First-principles data

PBE gives Tb7Cr4B9 in C2/m a V/N of 17.5 A^3/atom.

PBE predicts that Pb3CdSn2Te6 in Amm2, orthorhombic (-2% (100) biaxial strain) has a V/N of 32.2 A^3/atom.

MACE-MPA-0 (machine-learned potential) gives AgAl3 in C2/m, monoclinic (input structure in space group C2/m) a V/N of 16.6 A^3/atom.

SevenNet-l3i5 (machine-learned potential) gives YTaAg2Cu8 in R3m (-2% biaxial strain in the (0001) plane) a V/N of 14.1 A^3/atom.